{"formula": "hydroxylated α-cristobalite SiO₂(101) with 4.9 single silanols per nm²", "case": "reaction O-H* + Mn(EtCp)2 → O-Mn(EtCp)* + EtCpH (first ligand exchange), 1.63 nm² cell", "xc": "r2SCAN+rVV10", "remark": "this method missed its lab check on barriers; a higher saddle may lie on the way; a spin crossing wasn't calculated; the path ends above the lowest product, and the step's own rise may be far lower", "energetic span of the reaction path, desorption included (largest rise from any state to a later one) [eV]": 1.12}
{"formula": "outdiffusion of atomic hydrogen at the silicon/titanium-terminated TiSi(210) surface", "case": "axes b < c < a, 1.0 H atoms/nm², from its most stable site 2.15 to 4.3 Å deep to that up to 2.15 Å deep", "xc": "RPBE on rescaled rev-vdW-DF2 geometries", "remark": "not checked against measurements", "overall activation barrier Ea (not ZPE-corrected) [eV]": 0.62}
{"formula": "inward N diffusion step at the RhAl(110) surface terminated by Al and Rh", "case": "1.3 N atoms/nm², from its most stable site on the surface to that up to 2.15 Å deep", "xc": "r2SCAN+rVV10 on rescaled rev-vdW-DF2 geometries", "remark": "not checked against measurements", "overall activation barrier Ea (not ZPE-corrected) [eV]": 2.06}
{"formula": "RuAl(110) at a terrace F density of 1.0 per nm²", "case": "etch step *RuF3 + *F → RuF4(g) (the Ru is an adatom, and takes F from the terrace), 1.00 nm² cell", "xc": "r2SCAN+rVV10", "remark": "not checked against measurements; a higher saddle may lie on the way; its electronic state is in doubt; r2SCAN+rVV10's magnetism here may be an artefact; the open-shell product is less sure", "effective barrier including desorption, defined as the largest rise from any state to a later state [eV]": 5.69}
{"formula": "(110) ZnF₂ with one additional ZnF₂ unit", "case": "ligand transfer F* + AlCl(CH3)2 → Cl* + AlF(CH3)2, which hands Cl to the added Zn atom (originally bonded to 5 F), 1.65 nm² cell", "xc": "r2SCAN+rVV10", "remark": "this method missed its lab check on barriers; a higher saddle may lie on the way; the product has a lower form", "effective barrier including desorption, defined as the largest rise from any state to a later state [eV]": 2.26}
{"formula": "hydroxylated β-Ga₂O₃ substrate, (010) face, OH site density 5.8 nm^-2 (terminal) and 5.8 nm^-2 (bridging)", "case": "reaction O-Sn(iPr)(NMe2)2* + H2O → O-Sn(iPr)(NMe2)(OH)* + HNMe2 (co-reactant's ligand exchange; following O-H* + Sn(iPr)(NMe2)3 → O-Sn(iPr)(NMe2)2* + HNMe2; the grafted Sn is bonded to one O and two OH of the surface), 1.37 nm² cell", "xc": "RPBE//r2SCAN+rVV10", "remark": "r2SCAN+rVV10 missed its lab check on barriers; a barrierless path may exist; a higher saddle may lie on the way; other bonds change too; the barrier may be largely the molecule's release from another site; the path ends above the lowest product, and the step's own rise may be far lower; the reference surface relaxed to a lower form", "energetic span of the reaction path, desorption included (largest rise from any state to a later one) [eV]": 0.06}
{"formula": "(100) facet of LiF", "case": "ligand transfer F* + HI → I* + HF, which hands I to a top Li atom (originally bonded to 5 F), 1.18 nm² cell", "xc": "ωB97M-V//r2SCAN+rVV10", "remark": "r2SCAN+rVV10 missed its lab check on barriers; a higher saddle may lie on the way; no saddle was found; the ligand ends on another atom", "effective barrier including desorption, defined as the largest rise from any state to a later state [eV]": 0.59}
{"formula": "inward B diffusion at Rh(100)", "case": "1.7 B atoms/nm², from its most stable site up to 2.15 Å deep to that 2.15 to 4.3 Å deep", "xc": "BEEF-vdW on rescaled rev-vdW-DF2 geometries", "remark": "not checked against measurements", "overall activation barrier Ea (not ZPE-corrected) [eV]": 1.87}